Computed values

At the r2SCAN level, vacancy-mediated migration of Be in Al3Sc (No. 221) (substitutional on the Al site, paired with an Al vacancy, chemical potentials limited by the elemental phases or spontaneous vacancy formation, competing compounds neglected) (remark: this method missed its lab check; diffusion in real samples may be far faster) shows a diffusion activation energy at the equilibrium vacancy concentration under Al-rich conditions of 2.68 eV and a diffusion activation energy at the equilibrium vacancy concentration under Sc-rich conditions of 2.02 eV.

According to RPBE on r2SCAN geometries, vacancy-mediated migration of Zr in Hf (No. 194) (Hf-site substitutional–vacancy pair, vacancy also on the Hf site) (remark: the same calculation in r2SCAN missed its lab check on differences between solutes) has an intrinsic diffusion activation energy (equilibrium vacancies) of 3.20 eV and a Q at fixed vacancy concentration of 0.95 eV.

According to PBEsol on r2SCAN geometries, vacancy-mediated migration of Ir in Au (No. 225) (Au-site substitutional–vacancy pair, vacancy also on the Au site) (remark: the same calculation in r2SCAN missed its lab check on differences between solutes) has an intrinsic diffusion activation energy (equilibrium vacancies) of 2.37 eV and a Q at fixed vacancy concentration of 1.71 eV.

According to optB86b-vdW on r2SCAN geometries, vacancy-mediated migration of Rh in ZrC (No. 225) (substitutional on the Zr site, paired with a Zr vacancy, chemical potentials limited by the elemental phases or spontaneous vacancy formation, competing compounds neglected) (remark: the same calculation in r2SCAN missed its lab check; a lower path may be missing; diffusion in real samples may be far faster) has a diffusion activation energy at the equilibrium vacancy concentration under Zr-rich conditions of 11.04 eV and a diffusion activation energy at the equilibrium vacancy concentration under C-rich conditions of 9.85 eV.

At the optB86b-vdW on r2SCAN geometries level, vacancy-mediated migration of Hf in W (No. 223) (W-site substitutional–vacancy pair, vacancy also on the W site) (remark: the same calculation in r2SCAN missed its lab check on differences between solutes) shows an intrinsic diffusion activation energy (equilibrium vacancies) of 6.52 eV and a Q at fixed vacancy concentration of 2.92 eV.

At the optB86b-vdW on r2SCAN geometries level, vacancy-mediated migration of In in VN (No. 187) (In on an N site next to an N vacancy, the lowest-energy complex having In shifted to V's site, μ limits set by elemental references or spontaneous vacancies, other phases excluded) (remark: the same calculation in r2SCAN missed its lab check; a structure wasn't relaxed in its final electronic state; an upper bound; diffusion in real samples may be far faster) shows a diffusion activation energy at the equilibrium vacancy concentration under V-rich conditions of 3.54 eV and a diffusion activation energy at the equilibrium vacancy concentration under N-rich conditions of 6.28 eV.

At the r2SCAN level, vacancy-mediated migration of Ge in ScAl (No. 221) (Ge on an Sc site next to an Sc vacancy, the lowest-energy complex having Ge shifted to Al's site, μ limits set by elemental references or spontaneous vacancies, other phases excluded) (remark: this method missed its lab check; an upper bound; diffusion in real samples may be far faster) shows a diffusion activation energy at the equilibrium vacancy concentration under Sc-rich conditions of 1.96 eV and a diffusion activation energy at the equilibrium vacancy concentration under Al-rich conditions of 0.97 eV.

At the PBEsol on r2SCAN geometries level, vacancy-mediated migration of Ca in Ru2Al3 (No. 139) (substitutional on the Al site, paired with an Al vacancy, chemical potentials limited by the elemental phases or spontaneous vacancy formation, competing compounds neglected) (remark: the same calculation in r2SCAN missed its lab check; an upper bound; diffusion in real samples may be far faster) shows a diffusion activation energy at the equilibrium vacancy concentration under Ru-rich conditions of 2.98 eV and a diffusion activation energy at the equilibrium vacancy concentration under Al-rich conditions of 4.09 eV.